crystal; system; method; remark; E_‡ relative to the neutral passivated site and a separate hole at the Si0.75Ge0.25 VBM [eV]
Si dangling bond backed by two Si and one O near the SiO2/Si0.75Ge0.25(001) interface, with the Si0.75Ge0.25 strained to Si; 0.7 Å into the Si0.75Ge0.25 from interface 2, total charge +1, reaction: Si-H → H in one of that atom's back bonds; HISS; "one path at one site in one model; the same calculation in HSE06 missed its lab check"; 1.94